{"formula": "Nb₄AlC₃ MAX phase", "case": "Ga(Al), 16.7% Ga", "xc": "DFT-r2SCAN", "density of states within about 0.4 eV of the Fermi energy [states/eV per atom]": 0.298}
{"formula": "trigonal HfSSe", "sg": "P3m1", "case": "two-dimensional structure, 3 layers", "xc": "rSCAN", "remark": "doubtful", "CBM depth below vacuum [eV]": 5.11}
{"formula": "(1 0 0) orthorhombic InGaPAs surface", "sg": "Pmn2₁", "case": "6.2 Å film", "xc": "HSE06@PBE", "computed energy band gap [eV]": 1.15}
{"formula": "Ca2N", "sg": "R-3m", "case": "(11-20) surface, 5.3 Å film", "xc": "DFT-PBEsol", "surface energy σ [J/m^2]": 0.95}